Computed values

Compound & Space group & System & Functional & Computed band gap E$_g$ [eV] \\
\hline
NbS$_2$Se$_2$Sn & No. 187 & pressure: 1 GPa & HSE06+D3(BJ) & 0.00 \\